pristine monoclinic HfO2(001), surface Hf atom (bonded to 4 O, and to 2 F of the adsorbate; 0.8 Å below the adsorbate-free surface's top heavy atom) beside reacted WF6 (split into F5OW (with O from the slab, on Hf) and F (on Hf)), 0.95 nm⁻² coverage; r²SCAN on r²SCAN+rVV10 geometries (remark: the surface is metastable, as it has a lower form; other products may be lower); Bader charge of Hf (ground state): 2.60 e; Bader charge of Hf (with the core hole, counting its charge): 2.77 e
amorphous SiO2 with 4.1 F per nm², Hf atom (bonded to 4 Cl, and to F of the surface) of intact adsorbed HfCl4, coverage 0.69 per nm²; r²SCAN on r²SCAN+rVV10 geometries (remark: one small patch, and a learned potential made the glass; the surface is metastable, as it has a lower form); Bader charge of Hf (ground state): 2.34 e; Bader charge of Hf (with the core hole, counting its charge): 2.34 e; adsorbate's gain of Bader electrons with the core hole (which overstates the charge transfer): 0.06